Computed values

Task: estimate the r²SCAN result for TiMoBe4C4 (P6_3/mmc).
Answer: shear modulus 241 GPa and Young's modulus 550 GPa